DFT results

stibnite Sb2S3 (Pnma), Ge on S's site, on the 4c site with 3 Sb neighbours at a mean 2.75 Å
functional: DFT-HSE06
remark: a further charge may be stable
highest stable charge: 4 e
lowest stable charge: -2 e